According to rev-vdW-DF2, CCHCHC adsorbed on Co(0001) has a net Bader charge of the adsorbate of -1.02 e, a work function change upon adsorption at one adsorbate per 0.85 nm² of -0.46 eV and a highest-frequency harmonic mode of the adsorbate of 3062 cm^-1.

At the r2SCAN level, a Ge-vacancy complex (V_Ti–Ge_Ti) in hexagonal close-packed Ti (most stable configuration on the diffusion path) (remark: a rival form or path lies close; the same calculation in PBEsol missed its lab check) shows a lowest principal elastic dipole moment (positive sign: defect expands the lattice) of -10.6 eV, a second-largest principal component of the elastic dipole tensor (positive if the defect expands the lattice) of -7.9 eV and an elastic dipole tensor, max. principal value (> 0 for expansion) of -5.5 eV.

According to rev-vdW-DF2, the band of the antisymmetric C-H stretch of CH2 bonded to C and N (2 modes per cell) at the reacting site after the step Ge-H* + Hf(NEtMe)4 → Ge-Hf(NEtMe)3* + HNEtMe on H-terminated Ge(100)-(2×1) (one H per dimer atom) (simulation cell of 1.3 nm²) (remark: the product may have lower forms) has a harmonic band position averaged over modes with intensities as weights of 2864 cm^-1.

At the transition-state theory on rev-vdW-DF2//r2SCAN+rVV10 level, HfCl4 adsorbed on a full inhibitor layer of trimethoxy(phenyl)silane (bound by SiPh(OMe)3 + H* → SiC8H11O2* + CH4O; 2.5 per nm²), less one molecule per cell, on amorphous HfO2 with 6.7 OH per nm² (1.19 nm² cell, gas at 10 Pa) (remark: not checked against measurements; one patch of a glass that a learned potential made; the reference layer relaxed to a lower form; with estimated vibrations) shows a log10(θ) at adsorption-desorption equilibrium for the intact molecule, 250 °C, reactions ignored of 0.0.

According to vdW-DF2, AlEt3 adsorbed on bare TiN(111), ending in Ti (associative (non-dissociative) adsorption at 1.08 nm⁻²) (remark: the program warned about an electronic state; may include a change of the slab's magnetic state; at best metastable, as a reacted form is lower in r2SCAN+rVV10) has a min. d(Al–Ti), adsorbate Al to surface Ti of 2.74 angstrom.

According to scalar-relativistic Hartree-Fock, an isolated pair of neutral La and Tl atoms (lowest electronic state found, relative to the separate atoms) (remark: not checked against measurements) has an interatomic potential at 0.4 Å of 9516.9 eV, an interatomic potential at 0.45 Å of 6691.2 eV, an interatomic potential at 0.5 Å of 4862.4 eV, an interatomic potential at 0.6 Å of 2698.4 eV, an interatomic potential at 0.7 Å of 1568.0 eV and an interatomic potential at 0.8 Å of 960.4 eV.

At the r2SCAN level, 4H-SiC (P63mc) with a substitutional Al concentration of 1.3×10²¹/cm³ (2.78% of Si lattice sites) (uncharged dopants in a regular array, each on a hexagonal site next to 4 carbon atoms, r2SCAN lattice as before doping, 3m symmetry at the dopant, SOC ignored) (remark: not checked against measurements; another form is close in energy, and other methods may prefer it) shows a hole–dopant scattering potential (rms matrix element × cell volume) for states 0.79 Å⁻¹ apart and 0.27 eV from the band edge of 67 eV Å³.

According to r2SCAN on r2SCAN+rVV10 geometries, a Si atom (in ClSi; bonded to Cl, and to 3 O of the surface) of the adsorbed product of the step O-H* + (O)2SiCl2* → (O)3SiCl* + HCl (earlier: SiCl4 binds at O-H and loses Cl as HCl, then the grafted group loses Cl as HCl to another O-H) on OH-terminated amorphous SiO2 (4.1 OH nm⁻²) (coverage = 0.69/nm2) (remark: one small patch, and a learned potential made the glass; the surface is metastable, as it has a lower form; the product may have lower forms) has a ground-state Bader charge of Si of 3.15 e, a Bader charge on core-ionised Si, counting the hole's positive charge of 3.17 e and a Bader electrons gained by the adsorbate upon core-hole creation (overestimates the charge transfer) of 0.59.

According to ωB97X-D3(BJ), gaseous RhMeF2 (name: difluoro(methyl)rhodium) has a zero-point vibrational energy (ZPVE) of 1.096 eV, a lowest harmonic vibrational frequency of 113 cm^-1 and a highest harmonic frequency of 3219 cm^-1.

According to r2SCAN on r2SCAN+rVV10 geometries, an O atom (in OH; bonded to H, and to 2 Mo of the surface) of reacted MeSO3H (split into CH3OS (on Mo), O (on Mo) and OH (on Mo)) on Mo(110) (clean surface) (coverage = 0.89/nm2) (remark: other products may be lower) has a ground-state Bader charge of O of -1.26 e, a Bader charge on core-ionised O, counting the hole's positive charge of -0.85 e and a Bader electrons gained by the adsorbate upon core-hole creation (overestimates the charge transfer) of 0.50.

At the PBEsol level, the band of the antisymmetric N-H stretch of hydrogen-bonded NH2 bonded to two Si (one mode per cell) at the reacting site after the step N-MoCl4* + NH3 → N-MoCl3(NH2)* + HCl (earlier: MoCl5 binds at N-H and loses Cl as HCl; one surface proton had also moved) on (0001)-oriented β-Si3N4 with 6.0 NH2 and 6.0 NH surface species per nm² (simulation cell of 1.5 nm²) (remark: not checked against measurements; the product may have lower forms) shows an IR intensity per cell with the field normal to the surface of 0.1 km/mol.

According to r2SCAN+rVV10, the reaction [C8H20NSi]* + Hf(NMe2)4 → NMe2* + [C8H20NSi]Hf(NMe2)3* (Hf(NMe2)4 = tetrakis(dimethylamido)hafnium) at a full inhibitor layer of butyl(dimethylamino)dimethylsilane (bound by SiMe2(nBu)(NMe2) → SiC8H20N* + ½ H2; 1.3 per nm²) on bare Cu(111) slab (supercell area of 1.48 nm²) (remark: not checked against measurements) has a reaction energy from the separated reactants to the adsorbed products of 0.23 eV.

According to r2SCAN+rVV10, the ligand transfer F* + AlCl(CH3)2 → Cl* + AlF(CH3)2, which hands Cl to a top La atom (originally bonded to 9 F) on LaF3(0001) slab (cell area 1.33 nm²) has a zero-point correction to the adsorption energy before reaction of 0.05 eV and a difference in zero-point vibrational energy between the separated products and the separated reactants of 0.01 eV.

At the r2SCAN level, an O atom (bonded to 3 In and 1 Ga; 3.65 Å from the defect) at an O vacancy holding one H (charge -1; as H on metal; the missing O was bonded to 4 In; nearest metals Ga at 1.7 Å, In at 1.7 Å, In at 1.8 Å, In at 3.2 Å and Zn at 3.6 Å) in amorphous In-Ga-Zn oxide (In:Ga:Zn = 4:1:1) (remark: such values missed their lab check; a learned potential made the glass; it may ionize in a larger cell; metals trap two of the electrons, and in HSE06 such forms are almost never as stable as charge +1) shows a C_Q (e²qQ/h) of ¹⁷O of 2.51 MHz and an EFG asymmetry parameter η of 0.84.

According to a mean-field microkinetic model on r2SCAN+rVV10//rev-vdW-DF2 (worse than guessing on published processes), AB-type thermal ALD of Ru on Ru(10-15) (A = Ru(EtCp)2, B = HCOOH) (doses: 10 Pa for 2 s then 100 Pa for 10 s, with 5 s purges) (remark: this model missed its lab check; every site acts as a step edge in the model; the precursor already loosens a ligand as it lands; the model has no sink for the precursor's carbon, so any that stays limits growth; no growth of Ru, with solid C favoured; that may be false, as this functional puts deposition too far uphill) has a net Ru atom uptake per ALD cycle at 200 °C of 0.00 atoms/nm² and a net Ru atom uptake per ALD cycle at 300 °C of 0.00 atoms/nm².

According to r2SCAN, an In atom (with a share of the trapped electrons; neighbours O at 2.18, 2.19, 2.21, 2.24 and 2.40 Å; nearest metal In at 2.81 Å; 5.38 Å from the defect) at interstitial H (charge -1; as a hydroxyl; nearest metals Zn at 2.2 Å, Zn at 2.3 Å, Ga at 2.4 Å, In at 2.7 Å and In at 3.0 Å) in non-crystalline InGaZnO4 (remark: not checked against measurements; a learned potential made the glass; it may ionize in a larger cell; metals trap two of the electrons, and in HSE06 such forms are almost never as stable as charge +1; includes a lasting rearrangement of the glass; without the cell's charged background, about 0.2 eV higher per unit of positive charge; with the core hole its sign may differ) has an initial-state In 1s core-level binding energy shift relative to the In average in the defect-free film of -0.02 eV and a change in the atom's initial-state In 1s binding energy on introducing the defect of 0.29 eV.

At the LAK with a full core hole on r2SCAN geometries level, an O atom (neighbours Ga at 1.82 Å (which has 4 O), Ga at 1.85 Å (4 O), In at 2.07 Å (5 O); 2.33 Å from the defect) at an O vacancy (charge +2; the missing O was bonded to 2 In, 1 Ga and 1 Zn; nearest metals Ga at 2.0 Å, In at 2.1 Å, In at 2.5 Å, Zn at 2.6 Å and Zn at 3.2 Å) in amorphous indium gallium zinc oxide with an atomic ratio of In:Ga:Zn = 4:2:3 (1 eV broadening applied, energy calibrant: measured ZnO peak) (remark: not checked against measurements; a learned potential made the glass) shows a σ_abs at the only O K-edge peak of 0.92 Mb.

According to DD-PBE0, one added water molecule (whole or as two hydroxyls) in amorphous In-Ga oxide (In:Ga = 1:1) (mean over sites beside voids) (remark: a learned potential made the glass; not checked against measurements, and a related check on crystals missed) has an energy change on splitting the molecule into two hydroxyl groups of -0.36 eV.

According to LAK on r2SCAN geometries, Al-doped InGaZnO4 (R3m, 6.25% of In sites, 7.7×10²⁰ cm⁻³) (crystalline, Ga and Zn in distinct layers, ordered neutral dopants, lattice constants fixed at pristine r2SCAN values, SOC neglected) (remark: the same calculation in HSE06 missed its lab check) has a theoretical shift in bandgap energy from the undoped to the doped crystal (host-like band edges) of 0.001 eV.

According to r2SCAN on r2SCAN+rVV10 geometries, a freestanding ZrO2 membrane with (010) faces and 6 cation layers, derived from the polar oIII polymorph (Pca2_1) (polar c axis, coverage of 1 NH3 per 27 Å² on each face) (remark: not checked against measurements) has a surface energy γ (mean of both faces, relative to the crystal and free NH3 at 0 K) of 1.01 J/m², a formation energy relative to monoclinic P21/c bulk and gas-phase NH3 at 0 K of 332.5 meV per cation, an energy of the parent bulk crystal relative to the bulk monoclinic (P21/c) phase of 50.0 meV per cation and a total-energy change on adsorption per NH3 added to the pristine slab (negative if stabilizing) of -1.421 eV.

At the r2SCAN level, Gd-doped wurtzite Al0.75Sc0.25N with Gd on 8.33% of cation sites (stress-free, Al32Sc12Gd4N48 SQS supercell, one configuration) (remark: the same calculation in r2SCAN+rVV10 missed its lab check) shows a basal-plane high-frequency permittivity ε∞,11, 3 ∥ c of 5.08 and an optical dielectric constant along the c-axis of 5.26.

At the r2SCAN with HSE06 band edges + a polaron self-interaction correction level, La on B's site in Al7BN8 (space group Cm) (an ordered alloy, in the growth that favours it most, with chemical potentials relative to the elements of -1.24 eV for La and -0.52 eV for B) (remark: the host itself is unstable; the chemical potentials are unsure; not converged with the cell's size; not checked against measurements) shows an E_f(q = +1, EF = E_VBM) of -0.52 eV.

At the r2SCAN-D4//ωB97X-D3(BJ) level, gaseous Mo(PF3)3⁺ (doublet, cation of: tris(trifluorophosphine)molybdenum) shows an E_elec(S = 3/2) − E_elec(S = 1/2) of 0.36 eV.

At the HSE06 level, O vacancy near the amorphous HfO2/amorphous Al2O3 interface (d = 4.2 Å from interface 2 into a-Al2O3, local coordination 3 × Al) (remark: one site in one model) shows a M_tot (spin) for charge state 0 of 0.00 μ_B and a minimum Al–Al distance across the vacancy (q = 0) of 2.70 angstrom.